Formula & Symmetry & Case & Theory & Remark & Shortest Ba–X distance (X in the first shell) [Å] & Maximum first-shell bond length around barium [Å] \\
\hline
monoclinic BaCaHf2O6 & #6 & - & PBEsol & - & 2.809 & 3.082 \\
monoclinic Ba2HgZnO4 & #3 & - & PBE & - & 2.611 & 2.769 \\
BaLa2TiO6 & R32 & at 8 GPa & PBE & doubtful & 2.448 & 2.448 \\
tetragonal BaZrO3 & #140 & ε_[001] = -1.5%, uniaxial & PBEsol & doubtful & 2.884 & 3.003 \\